Calculated properties

[PBEsol ΔSCF on r²SCAN+rVV10 geometries] a-SiO2 with OH coverage of 4.1 nm⁻², C atom (in a molecule with no bond to the surface; bonded to 2 H, N and C; one of 2 alike) of intact adsorbed trimethyl(pyrrolidino)silane, coverage 0.69 per nm² (remark: its lab check passed, but had no case like this; one small patch, and a learned potential made the glass; the surface is metastable, as it has a lower form; at best metastable, as a reacted form is lower): C 1s core ionization energy (relative to the vacuum level of the surface with no adsorbate, calibrated using one experimental peak) = 291.05 eV